First-principles data

According to HSE06 on r2SCAN geometries, an O atom (neighbours Zn at 1.92 Å (which has 3 O), Zn at 2.01 Å (4 O), Zn at 2.05 Å (4 O), Zn at 2.07 Å (6 O); 2.24 Å from the defect) at an O vacancy with one H 3.2 Å away (charge -1; as H on metal; the missing O was bonded to 4 Zn; the metals nearest to the vacant site are Zn at 1.5 Å, Zn at 1.6 Å, Zn at 2.0 Å, Zn at 2.7 Å and Zn at 3.2 Å) in amorphous indium-zinc oxide (1:3 In:Zn) (remark: such values missed their lab check; a learned potential made the glass; it may ionize in a larger cell; metals trap two of the electrons, and in HSE06 such forms are almost never as stable as charge +1) has a ¹⁷O quadrupole coupling constant (C_Q) of -2.87 MHz and a quadrupolar asymmetry parameter ηQ of 0.84. At the HSE06 on r2SCAN geometries level, an O atom (bonded to 3 In and 1 Ga; 3.24 Å from the defect) at an O vacancy holding one H (charge +1; as H on metal; the missing O was bonded to 2 In and 2 Ga; nearest metals Ga at 1.8 Å, In at 2.2 Å, Ga at 2.3 Å, In at 2.4 Å and Ga at 3.4 Å) in amorphous In-Ga oxide (In:Ga = 2:1) (remark: such values missed their lab check; a learned potential made the glass; the structure isn't a minimum in HSE06) shows a ¹⁷O quadrupole coupling constant (C_Q) of 3.39 MHz. According to r2SCAN with semicore states, an O atom (bonded to 1 Ga and 2 Zn at 1.81 to 2.00 Å) in amorphous gallium-zinc oxide (1:5 Ga:Zn) (defect-free, quenched sample 5) (remark: such values missed their lab check; a learned potential made the glass; the sign means little, as η is near 1) has a ¹⁷O quadrupole coupling constant (C_Q) of -3.89 MHz. At the LAK on r2SCAN geometries level, an O atom (bonded to 1 Ga and 2 Zn; 2.46 Å from the defect) at an O vacancy holding one H (charge +1; as H on metal; the missing O was bonded to 2 Ga and 2 Zn; nearest metals Zn at 1.8 Å, Ga at 1.9 Å, Ga at 2.4 Å, Zn at 2.4 Å and Ga at 3.5 Å) in amorphous InGaZnO_x (In/Ga/Zn molar ratio 1/3/6) (remark: such values missed their lab check; a learned potential made the glass) shows a ¹⁷O quadrupole coupling constant (C_Q) of 3.55 MHz. According to HSE06 on r2SCAN geometries, an O atom (bonded to 1 In, 2 Ga and 1 Zn; 2.47 Å from the defect) at an O vacancy holding two H (charge +2; as one H on metal and a hydroxyl; the missing O was bonded to 1 In and 2 Ga; nearest metals Ga at 1.8 Å, In at 2.2 Å, Ga at 2.5 Å, Ga at 3.4 Å and Ga at 3.8 Å) in amorphous InGaZnO_x (In/Ga/Zn molar ratio 2/3/1) (remark: such values missed their lab check; a learned potential made the glass) has a ¹⁷O quadrupole coupling constant (C_Q) of 1.37 MHz. At the LAK on r2SCAN geometries level, an O atom (bonded to 2 In and 1 Ga; 3.57 Å from the defect) at interstitial H (charge +1; as a hydroxyl; nearest metals Zn at 2.2 Å, In at 2.4 Å, In at 2.6 Å, Ga at 2.6 Å and In at 2.9 Å) in amorphous InGaZnO_x (In/Ga/Zn molar ratio 3/1/1) (remark: such values missed their lab check; a learned potential made the glass) shows a ¹⁷O quadrupole coupling constant (C_Q) of 4.58 MHz. At the HSE06 on r2SCAN geometries level, an O atom (bonded to 4 Zn; 3.46 Å from the defect) at an O vacancy (charge 0; the missing O was bonded to 1 In and 2 Zn; nearest metals In at 1.3 Å, Zn at 1.7 Å, Zn at 2.7 Å, Zn at 2.8 Å and Zn at 3.2 Å) in amorphous InGaZnO_x (In/Ga/Zn molar ratio 5/1/6) (remark: such values missed their lab check; a learned potential made the glass; includes a lasting rearrangement of the glass) shows a ¹⁷O quadrupole coupling constant (C_Q) of 1.76 MHz. According to r2SCAN with semicore states, an O atom (bonded to 3 In and 1 Zn at 1.94 to 2.24 Å) in amorphous indium-zinc oxide (1:1 In:Zn) (defect-free, quenched sample 6) (remark: such values missed their lab check; a learned potential made the glass) has a ¹⁷O quadrupole coupling constant (C_Q) of 2.58 MHz. At the HSE06 on r2SCAN geometries level, an O atom (bonded to 1 In and 2 Ga; 3.84 Å from the defect) (the lower in coupling of 2 such) at an O vacancy (charge +2; the missing O was bonded to 1 In and 2 Ga; nearest metals Ga at 2.0 Å, Ga at 2.1 Å, In at 2.2 Å, Ga at 3.3 Å and Ga at 3.5 Å) in amorphous indium-gallium oxide (1:2 In:Ga) (remark: such values missed their lab check; a learned potential made the glass; the sign means little, as η is near 1) shows a ¹⁷O quadrupole coupling constant (C_Q) of 2.71 MHz. According to LAK on r2SCAN geometries, an O atom (bonded to 4 In; 3.82 Å from the defect) at interstitial H (charge +1; as a hydroxyl; nearest metals In at 2.6 Å, In at 2.6 Å, In at 2.9 Å, In at 3.4 Å and In at 3.5 Å) in amorphous In-Zn oxide (In:Zn = 2:1) (remark: such values missed their lab check; a learned potential made the glass) has a ¹⁷O quadrupole coupling constant (C_Q) of -1.80 MHz. At the LAK on r2SCAN geometries level, an O atom (bonded to 4 Zn; 3.06 Å from the defect) at an O vacancy holding one H (charge +1; as H on metal; the missing O was bonded to 1 Ga and 3 Zn; nearest metals Zn at 1.8 Å, Zn at 2.0 Å, Zn at 2.3 Å, Ga at 2.9 Å and Zn at 3.4 Å) in amorphous InGaZnO_x (In/Ga/Zn molar ratio 2/1/3) (remark: such values missed their lab check; a learned potential made the glass) shows a ¹⁷O quadrupole coupling constant (C_Q) of -2.66 MHz. According to HSE06 on r2SCAN geometries, an O atom (bonded to 3 In; 2.67 Å from the defect) at interstitial H (charge -1; as a hydroxyl; nearest metals Ga at 2.6 Å, In at 2.6 Å, In at 2.6 Å, Ga at 3.1 Å and In at 3.2 Å) in amorphous indium-gallium oxide (1:1 In:Ga) (remark: such values missed their lab check; a learned potential made the glass; it may ionize in a larger cell; metals trap two of the electrons, and in HSE06 such forms are almost never as stable as charge +1; includes a lasting rearrangement of the glass) has a ¹⁷O quadrupole coupling constant (C_Q) of 5.64 MHz. According to LAK on r2SCAN geometries, an O atom (bonded to 1 Ga and 2 Zn; 2.40 Å from the defect) at an O vacancy (charge 0; the missing O was bonded to 1 In, 1 Ga and 1 Zn; nearest metals In at 2.3 Å, Zn at 2.3 Å, Ga at 2.6 Å, Ga at 2.6 Å and Zn at 3.2 Å) in amorphous InGaZnO_x (In/Ga/Zn molar ratio 1/4/1) (remark: such values missed their lab check; a learned potential made the glass; it may ionize in a larger cell; includes a lasting rearrangement of the glass) has a ¹⁷O quadrupole coupling constant (C_Q) of 4.46 MHz. At the LAK on r2SCAN geometries level, an O atom (bonded to 2 Ga and 1 Zn; 2.78 Å from the defect) at an O vacancy (charge +2; the missing O was bonded to 2 Ga and 1 Zn; nearest metals Ga at 2.1 Å, Ga at 2.5 Å, Zn at 2.6 Å, Ga at 2.9 Å and Ga at 3.3 Å) in amorphous gallium-zinc oxide (5:1 Ga:Zn) (remark: such values missed their lab check; a learned potential made the glass; includes a lasting rearrangement of the glass) shows a ¹⁷O quadrupole coupling constant (C_Q) of 4.60 MHz. According to HSE06 on r2SCAN geometries, an O atom (bonded to 2 Ga and 1 Zn; to 2 Ga and 2 Zn without the defect; 3.00 Å from the defect) at interstitial H (charge +1; as a hydroxyl; nearest metals Ga at 2.4 Å, Zn at 2.6 Å, Zn at 2.9 Å, Ga at 3.2 Å and Zn at 3.2 Å) in amorphous gallium-zinc oxide (1:1 Ga:Zn) (remark: such values missed their lab check; a learned potential made the glass; includes a lasting rearrangement of the glass) has a ¹⁷O quadrupole coupling constant (C_Q) of 5.38 MHz. At the LAK on r2SCAN geometries level, an O atom (bonded to 1 Ga and 2 Zn; to 1 Ga and 3 Zn without the defect; 1.60 Å from the defect) at an O vacancy (charge +2; the missing O was bonded to 2 In and 2 Zn; nearest metals Zn at 2.2 Å, Zn at 2.2 Å, Ga at 2.7 Å, In at 2.8 Å and In at 2.9 Å) in amorphous InGaZnO_x (In/Ga/Zn molar ratio 1/1/4) (remark: such values missed their lab check; a learned potential made the glass) shows a ¹⁷O quadrupole coupling constant (C_Q) of 4.50 MHz. At the HSE06 on r2SCAN geometries level, an O atom (bonded to 4 Ga; to 3 Ga without the defect; 3.01 Å from the defect) at interstitial H (charge +1; as a hydroxyl; nearest metals Ga at 2.4 Å, Ga at 2.5 Å, Ga at 2.8 Å, Ga at 3.0 Å and Ga at 3.1 Å) in a-Ga2O3 (remark: such values missed their lab check; a learned potential made the glass; includes a lasting rearrangement of the glass) shows a ¹⁷O quadrupole coupling constant (C_Q) of -4.38 MHz. According to LAK on r2SCAN geometries, an O atom (bonded to 4 In; 3.20 Å from the defect) at interstitial H (charge +1; as a hydroxyl; nearest metals Ga at 2.5 Å, In at 2.6 Å, In at 2.6 Å, In at 2.9 Å and In at 3.1 Å) in amorphous In-Ga-Zn oxide (In:Ga:Zn = 5:1:3) (remark: such values missed their lab check; a learned potential made the glass) has a ¹⁷O quadrupole coupling constant (C_Q) of -1.54 MHz. According to HSE06 on r2SCAN geometries, an O atom (bonded to 3 Ga; 3.02 Å from the defect) at an O vacancy holding one H (charge -1; as H on metal; the missing O was bonded to 3 Ga; nearest metals Ga at 1.9 Å, Ga at 2.1 Å, Ga at 2.2 Å, Ga at 3.2 Å and Ga at 3.3 Å) in amorphous indium-gallium oxide (1:5 In:Ga) (remark: such values missed their lab check; a learned potential made the glass; metals trap two of the electrons, and in HSE06 such forms are almost never as stable as charge +1) has a ¹⁷O quadrupole coupling constant (C_Q) of 5.04 MHz. According to LAK on r2SCAN geometries, an O atom (bonded to 2 Ga and 1 Zn; 3.98 Å from the defect) at an O vacancy (charge +2; the missing O was bonded to 1 In and 2 Ga; nearest metals Ga at 2.0 Å, In at 2.6 Å, Zn at 2.8 Å, Ga at 2.8 Å and Ga at 3.2 Å) in a-InGaZnO4 (low density, 5.24 g/cc) (remark: such values missed their lab check; a learned potential made the glass; includes a lasting rearrangement of the glass; the sign means little, as η is near 1) has a ¹⁷O quadrupole coupling constant (C_Q) of 4.78 MHz. At the LAK on r2SCAN geometries level, an O atom (bonded to 4 In; 2.97 Å from the defect) at an O vacancy holding one H (charge -1; as H on metal; the missing O was bonded to 3 In; nearest metals In at 1.7 Å, In at 1.9 Å, In at 2.3 Å, Zn at 3.0 Å and In at 3.8 Å) in amorphous In-Zn oxide (In:Zn = 5:1) (remark: such values missed their lab check; a learned potential made the glass; it may ionize in a larger cell; metals trap two of the electrons, and in HSE06 such forms are almost never as stable as charge +1) shows a ¹⁷O quadrupole coupling constant (C_Q) of 2.26 MHz. At the DFT (r2SCAN) level, an O atom (bonded to 1 In, 1 Ga and 1 Zn; to 2 In, 1 Ga and 1 Zn without the defect; 2.54 Å from the defect) at an O vacancy with one H 4.0 Å away (charge -1; as H on metal; the missing O was bonded to 4 In; the metals nearest to the vacant site are In at 1.7 Å, In at 1.9 Å, In at 2.0 Å, Zn at 3.7 Å and Ga at 3.8 Å) in amorphous InGaZnO_x (In/Ga/Zn molar ratio 4/1/1) (remark: such values missed their lab check; a learned potential made the glass; metals trap two of the electrons, and in HSE06 such forms are almost never as stable as charge +1) shows a ¹⁷O quadrupole coupling constant (C_Q) of 4.76 MHz and a quadrupolar asymmetry parameter ηQ of 0.79. According to HSE06 on r2SCAN geometries, an O atom (bonded to 1 In and 2 Ga; 2.49 Å from the defect) at an O vacancy with one H 3.9 Å away (charge -1; as H on metal; the missing O was bonded to 1 In, 2 Ga and 1 Zn; the metals nearest to the vacant site are Ga at 1.8 Å, In at 2.0 Å, In at 2.2 Å, Zn at 2.5 Å and In at 3.2 Å) in amorphous InGaZnO_x (In/Ga/Zn molar ratio 1/2/1) (remark: such values missed their lab check; a learned potential made the glass; the structure isn't a minimum in HSE06; metals trap two of the electrons, and in HSE06 such forms are almost never as stable as charge +1) has a ¹⁷O quadrupole coupling constant (C_Q) of 5.42 MHz. At the DFT (r2SCAN) level, an O atom (bonded to 1 In, 1 Ga and 1 Zn; 3.59 Å from the defect) at an O vacancy (charge 0; the missing O was bonded to 1 Ga and 2 Zn; nearest metals Zn at 1.6 Å, Ga at 1.6 Å, Zn at 2.1 Å, Zn at 3.3 Å and Ga at 3.3 Å) in amorphous InGaZnO_x (In/Ga/Zn molar ratio 1/1/2) (remark: such values missed their lab check; a learned potential made the glass; includes a lasting rearrangement of the glass) shows a ¹⁷O quadrupole coupling constant (C_Q) of 5.81 MHz and a quadrupolar asymmetry parameter ηQ of 0.61.